DFT results

1. LiInSi₂O₆ (001) (C2/c, #15), d_slab = 10.1 Å: mBEEF (remark: doubtful: it includes the strain energy of another functional's geometry) surface energy γ 1.36 J/m2
2. GaAlGe (110) (F-43m, #216), d_slab = 4.4 Å: mBEEF (remark: doubtful: it includes the strain energy of another functional's geometry) surface energy γ 0.78 J/m2
3. IrNi5Zn4 (P4/mmm), (101) surface, 7.8 Å film: HSE06 (remark: doubtful: it includes the strain energy of another functional's geometry) surface energy γ 1.88 J/m2
4. IrF₃ (iridium(III) fluoride) (R-3c, #167), (11-20) surface, d_slab = 9.9 Å: PBEsol surface energy γ 1.24 J/m2
5. Ga₅PAs₂Sb₂ (010) (Cm, #8), d_slab = 6.1 Å: MACE-MPA-0 (machine-learned potential) surface energy γ 0.51 J/m2
6. In₂SnS (110) (I-42d, #122), d_slab = 6.6 Å: r2SCAN surface energy γ 0.43 J/m2
7. Ga₇Al₃ (100) (C2/m, #12), d_slab = 22.2 Å: MACE-MPA-0 (machine-learned potential) surface energy γ 0.63 J/m2
8. InNiBi (110) (F-43m, #216), d_slab = 4.5 Å: PBEsol surface energy γ 0.69 J/m2
9. InGaAl2O6 (C2/c), (001) surface, 5.2 Å film: WC (remark: doubtful: it includes the strain energy of another functional's geometry) surface energy γ 1.28 J/m2
10. Ni₃Cu₂Al₅ (100) (Cmmm, #65), d_slab = 4.1 Å: r2SCAN surface energy γ 1.54 J/m2
11. Sc₆Sn₂N (111) (Fm-3m, #225), d_slab = 15.4 Å: r2SCAN+D3(BJ)-ATM surface energy γ 1.35 J/m2
12. CaCoNiSi₂ (100) (I-4m2, #119), d_slab = 3.9 Å: r2SCAN surface energy γ 1.65 J/m2